Computed values

- Ni8SnAs2 [P-1]: HSE06 hybrid DFT (remark: doubtful: it includes the strain energy of another functional's geometry) heat of formation -0.22 eV/atom
- chalcopyrite cadmium silicon arsenide [I-42d]: mBJ calculated largest spacing between adjacent energy levels near the Fermi level 1.465 eV, calculated HOMO-LUMO gap 1.465 eV [observed: band gap 1.6 eV (chalcopyrite, 298 K)]